We ran MGGAC on tetragonal IrCo7 (P4/mmm, tetragonal) and found that its mean density of states in a window of roughly ±0.2 eV centred on EF is 0.871 states/eV per atom, its spin polarisation near the Fermi level is -71.24 % and its largest atomic spin magnetic moment is 2.031 μB. We ran PET-OMat-S+D3(BJ) (machine-learned potential) on Cd3Hg2ZnTe6 (P3m1) (+0.8% biaxial strain in the (0001) plane) and found that its volume is 34.1 A^3/atom. We ran PET-OMAD-S+D3(BJ) (machine-learned potential) on Cs5AuCl4 (C2/m) and found that its lowest Γ-point phonon frequency excluding acoustic modes (imaginary reported as negative) is 29.44 cm^-1. We ran PET-OMAD-S (machine-learned potential) on orthorhombic Bi3Sc4Se (Cmmm, orthorhombic) (remark: without LO-TO splitting) and found that its top zone-centre optical mode is 242 cm^-1. When Zn4NiAuGa2 (P4/mmm) is calculated with DFT-PBEsol (remark: without LO-TO splitting), the top zone-centre optical mode is 235 cm^-1. When orthorhombic IrRu (Pmma, orthorhombic) is calculated with DFT-PBEsol, the volume is 13.7 A^3/atom. When tetragonal Sn2AuNi9 (P4/mmm, tetragonal) is calculated with DFT (LDA) (remark: doubtful: the smearing may have much effect on the result), the spin polarisation near the Fermi level is -7.55 % and the largest atomic spin magnetic moment is 0.144 μB. We ran r²SCAN+D3(BJ) on trigonal SnNbS2Se2 (P-3m1, trigonal) (+1% biaxial strain in the (0001) plane) and found that its cell length a is 3.617 angstrom, its cell length c is 12.00 angstrom, its mass per unit volume is 5.296 g/cc, its average nearest-neighbour interatomic distance is 2.591 angstrom, its minimum first-shell coordination distance d_min of Se is 2.623 angstrom and its longest Se bond length in the first coordination shell is 2.623 angstrom. When spinel Fe2CoO4 (Fd-3m, cubic) (at 1.5 GPa) is calculated with DFT-PBEsol (remark: doubtful: two programs disagree under PBEsol), the total magnetic moment per atom is 0.71 μB per atom. When Fe2CoO4 (spinel, Fd-3m) at ambient pressure is measured, the saturation moment per atom is 0.529 μB. When cubic Co (P4_132, cubic) (-3.6% biaxial strain in the (001) plane, other dimensions held) is calculated with DFT-HSE06, the mean density of states in a window of roughly ±0.4 eV centred on EF is 0.310 states/eV per atom, the spin polarisation near the Fermi level is -42.33 % and the largest atomic spin magnetic moment is 2.014 μB. Measurements on unstrained Co (P63/mmc) find an ordered moment of 1.72 μB (for Co, 0 K, neutron diffraction). When Ba2Mg2Sb3 (C2/m) (-0.5% uniaxial strain along [001]) is calculated with DFT (LDA), the calculated VBM–CBM gap is 0.26 eV. We ran DFT-PBEsol on trigonal Ni3Rh3Mo4 (P3m1, trigonal) and found that its volume is 13.5 A^3/atom.